Calculated properties

a calculation of the electrons' pair interaction (RPA screening on LDA's bands, with Morel-Anderson retardation) gives TlZnY2 (No. 225) a renormalized Coulomb parameter μ* at a phonon frequency of 25 meV of 0.16.